Calculated properties

low-density a-InGaZnO4 (ρ = 5.53 g/cm³), O atom (bonded to 2 In, 1 Ga and 1 Zn; 3.69 Å from the defect) at an O vacancy (charge +2; the missing O was bonded to 1 In, 1 Ga and 2 Zn; nearest metals Ga at 2.4 Å, In at 2.5 Å, Zn at 2.5 Å, Zn at 2.8 Å and Ga at 3.2 Å) by HSE06 on r²SCAN geometries (remark: such values missed their lab check; a learned potential made the glass) → quadrupole coupling C_Q of ¹⁷O -2.43 MHz